{"formula": "orthorhombic Mn₆Fe₄CoGe", "sg": "Amm2", "xc": "PBEsol", "ρ_calc [g/cm³]": 8.613, "mean NN distance [Å]": 2.400, "cell length a [Å]": 5.703, "unit cell dimension b [Å]": 3.924, "unit cell dimension c [Å]": 11.80, "average distance d_avg from Co to the 8 nearest atoms [Å]": 2.404}
{"formula": "tetragonal NaAgAl₂Se₄", "sg": "I4̄", "xc": "PBEsol", "ρ_calc [g/cm³]": 4.138, "mean NN distance [Å]": 2.475, "cell length a [Å]": 6.183, "unit cell dimension c [Å]": 10.51, "average distance d_avg from Ag to the 4 nearest atoms [Å]": 2.662, "average distance d_avg from Na to the 4 nearest atoms [Å]": 2.785}
{"formula": "CaAu5Ge2", "sg": "Immm", "xc": "r2SCAN", "ρ_calc [g/cm³]": 12.15, "mean NN distance [Å]": 2.590, "cell length a [Å]": 4.274, "unit cell dimension b [Å]": 7.257, "unit cell dimension c [Å]": 10.31, "average distance d_avg from Ge to the 7 nearest atoms [Å]": 2.689}
{"formula": "triclinic ordered Cd₀.₃₇₅Hg₀.₆₂₅O", "sg": "P1", "xc": "r2SCAN+D3(BJ)", "ρ_calc [g/cm³]": 10.43, "mean NN distance [Å]": 2.121, "cell length a [Å]": 6.107, "unit cell dimension b [Å]": 6.145, "unit cell dimension c [Å]": 6.764, "average distance d_avg from Hg to the 2 nearest atoms [Å]": 2.115}
{"formula": "monoclinic Y₄As₂SbBi", "sg": "P2/m", "xc": "r2SCAN", "ρ_calc [g/cm³]": 6.297, "mean NN distance [Å]": 2.979, "cell length a [Å]": 7.368, "unit cell dimension b [Å]": 4.253, "unit cell dimension c [Å]": 7.454, "conventional unit cell angle β [degrees]": 109.2}
{"formula": "orthorhombic La₄PtSeTe₂", "sg": "Imma", "xc": "r2SCAN", "ρ_calc [g/cm³]": 7.105, "mean NN distance [Å]": 3.080, "cell length a [Å]": 8.685, "unit cell dimension b [Å]": 12.83, "unit cell dimension c [Å]": 9.100, "average distance d_avg from Te to the 6 nearest atoms [Å]": 3.256}
{"formula": "orthorhombic Ba₃SrRh₂H₁₀", "sg": "Pmm2", "xc": "HSE06", "ρ_calc [g/cm³]": 4.775, "mean NN distance [Å]": 1.971, "cell length a [Å]": 5.503, "unit cell dimension b [Å]": 5.613, "unit cell dimension c [Å]": 8.056, "average distance d_avg from Sr to the 10 nearest atoms [Å]": 2.769}
{"formula": "orthorhombic ordered Fe₃Al₀.₇₅Ga₀.₂₅", "sg": "Imm2", "xc": "PBEsol", "ρ_calc [g/cm³]": 7.338, "mean NN distance [Å]": 2.470, "cell length a [Å]": 5.105, "unit cell dimension b [Å]": 8.233, "unit cell dimension c [Å]": 8.838, "average distance d_avg from Ga to the 12 nearest atoms [Å]": 2.560}
{"formula": "monoclinic Au₈Sn₂SiGeSb₄", "sg": "C2/m", "xc": "PBEsol", "ρ_calc [g/cm³]": 11.64, "mean NN distance [Å]": 2.690, "cell length a [Å]": 11.12, "unit cell dimension b [Å]": 11.09, "unit cell dimension c [Å]": 7.635, "conventional unit cell angle β [degrees]": 133.3}
{"formula": "trigonal Co₂PtNi₉", "sg": "P3̄m1", "xc": "r2SCAN", "ρ_calc [g/cm³]": 10.50, "mean NN distance [Å]": 2.467, "cell length a [Å]": 5.008, "unit cell dimension c [Å]": 6.124, "average distance d_avg from Pt to the 12 nearest atoms [Å]": 2.525, "average distance d_avg from Co to the 12 nearest atoms [Å]": 2.492}
{"formula": "tetragonal Ti₆VCrMn₈", "sg": "I4/mmm", "xc": "PBEsol", "ρ_calc [g/cm³]": 7.026, "mean NN distance [Å]": 2.494, "cell length a [Å]": 4.101, "unit cell dimension c [Å]": 23.32, "average distance d_avg from V to the 8 nearest atoms [Å]": 2.456, "average distance d_avg from Cr to the 8 nearest atoms [Å]": 2.456}
{"formula": "Nb3MoAl4", "sg": "I4mm", "xc": "r2SCAN", "ρ_calc [g/cm³]": 5.980, "mean NN distance [Å]": 2.743, "cell length a [Å]": 4.785, "unit cell dimension c [Å]": 11.70, "average distance d_avg from Mo to the 14 nearest atoms [Å]": 2.973, "average distance d_avg from Nb to the 14 nearest atoms [Å]": 2.982}